Simulation summary

According to HSE06, the (111) face of Cs2ThCl6 (Fm-3m) (film 6.2 angstroms in thickness) has a CBM depth below vacuum of 1.3 eV.
At the r2SCAN level, Bi substituting for Sn (next to 4 Ge) in Sn2Ge3 (C2/c) (1 in 12) shows a density of electronic states g(E) within roughly 0.4 eV on either side of the Fermi level of 0.161 states/eV per atom.